[DFT (r2SCAN)] Ga dangling bond (backed by three As) with added H near the interface of HfO2 on GaAs(110), 0.9 Å into the GaAs from interface 2, lower (110) face of GaAs against HfO2 (remark: one site in one model; a lower structure may be missing; not checked against measurements): binding energy (positive if bound) relative to interstitial H 6.4 Å into the GaAs (Fermi level at the VBM of GaAs) = 0.96 eV, binding energy (positive if bound) relative to interstitial H 6.4 Å into the GaAs (Fermi level at mid-gap of GaAs) = 1.81 eV, binding energy (positive if bound) relative to interstitial H 6.4 Å into the GaAs (Fermi level at the CBM of GaAs) = 1.98 eV